Within r²SCAN + Landauer transport, RuAl (CsCl structure) Σ3 (112)[11̄0] STGB containing Si substituted for Al (solute coverage 1.15 atoms/nm²) (remark: this method missed its lab check on pure metals' clean boundaries; the solute hardly binds there; the solute's site lies off the boundary plane; may not be converged) is found to have a specific resistance added to the clean boundary's of 0.011 fΩ m², a specific resistance of 0.666 fΩ m², a mean electron reflection probability of 47.6 % and a Landauer conductance per area of 0.7141 ×10¹⁵ S/m².

Ru at the (221)[11̄0] Σ9 STGB of bcc Mo (on Mo sites, solute coverage 3.36 atoms/nm²) was studied in PBEsol + Landauer transport (remark: the same calculation in r2SCAN missed its lab check on pure metals' clean boundaries; may not be converged), where its specific resistance added to the clean boundary's equals 0.006 fΩ m², its specific resistance equals 0.852 fΩ m², its mean electron reflection probability equals 51.3 % and its Landauer conductance per area equals 0.6024 ×10¹⁵ S/m².

Within LAK + Landauer transport, O at the (21-31) twin boundary in hcp Ru (interstitial, 3.21 solute atoms per nm²) (remark: the same calculation in r2SCAN missed its lab check on pure metals' clean boundaries; may not be converged) is found to have a specific resistance added to the clean boundary's of 0.211 fΩ m², a specific resistance of 0.989 fΩ m², a mean electron reflection probability of 60.0 % and a Landauer conductance per area of 0.6066 ×10¹⁵ S/m².

Zn-decorated Σ11 (113)[11̄0] STGB of FCC Ir (on Ir sites, solute coverage 2.72 atoms/nm²) was studied in LAK + Landauer transport (remark: the same calculation in r2SCAN missed its lab check on pure metals' clean boundaries; may not be converged), where its specific resistance added to the clean boundary's equals 0.194 fΩ m², its specific resistance equals 0.492 fΩ m², its mean electron reflection probability equals 49.7 % and its Landauer conductance per area equals 1.009 ×10¹⁵ S/m².

molybdenum at the Σ5 [001](210) symmetrical tilt grain boundary in fcc rhodium (on Rh sites, solute coverage 1.24 atoms/nm²) was studied in r²SCAN + Landauer transport (remark: this method missed its lab check on pure metals' clean boundaries; may not be converged), where its specific resistance added to the clean boundary's equals 0.049 fΩ m², its specific resistance equals 0.358 fΩ m², its mean electron reflection probability equals 45.8 % and its Landauer conductance per area equals 1.278 ×10¹⁵ S/m².

Within LAK + Landauer transport, Cl solute at the Σ9 (221)[11̄0] STGB in fcc Cu (on Cu sites, solute coverage 5.21 atoms/nm²) (remark: the same calculation in r2SCAN missed its lab check on pure metals' clean boundaries; the solute changed the boundary's structure) is found to have a specific resistance added to the clean boundary's of 0.742 fΩ m², a specific resistance of 0.995 fΩ m², a mean electron reflection probability of 53.1 % and a Landauer conductance per area of 0.5337 ×10¹⁵ S/m².

Within PBEsol + Landauer transport, the Σ7(321)[1̄11] symmetric tilt GB of CsCl-type NiAl with Si replacing Al (solute coverage 1.09 atoms/nm²) (remark: the same calculation in r2SCAN missed its lab check on pure metals' clean boundaries; may not be converged) is found to have a specific resistance added to the clean boundary's of 0.029 fΩ m², a specific resistance of 0.738 fΩ m², a mean electron reflection probability of 43.6 % and a Landauer conductance per area of 0.5907 ×10¹⁵ S/m².